BeMnN2 [No. 194] was studied in WC, where its magnetic moment per atom equals 0.25 Bohr magnetons per atom.

A sheet of LiSbSe2 (+1% biaxial strain in its plane) was studied in revTPSS, where its elastic strain energy equals 1.815 meV atom⁻¹ and its average in-plane stress (tensile positive) equals 1.431 N/m.